Simulation summary

We ran r2SCAN molecular dynamics on the recoil ejection of HfF4 from the surface of rearranged form of amorphous HfO2 with F, then modified (O replaced by 2 F: 2.5 per nm²) (kick along the outward normal to the group HfF4 as a whole with ligands that it shared with its neighbours, which has 1 Hf-F, 1 Hf-O and 3 F-Hf bonds to the surface and whose Hf lies 1.86 Å below the highest atom, 1.19 nm² cell at 0 K, one trajectory after a recoil of 9.157 eV) (remark: may be off, as the trajectory didn't conserve energy well; a learned potential made the glass) and found that its rise in potential energy 20.04 fs into the simulation is 1.43 eV, its rise in potential energy 44.04 fs into the simulation is 3.22 eV, its rise in potential energy 74.04 fs into the simulation is 5.20 eV, its rise in potential energy 116.04 fs into the simulation is 6.24 eV, its rise in potential energy 167.04 fs into the simulation is 6.81 eV and its rise in potential energy 224.04 fs into the simulation is 6.50 eV.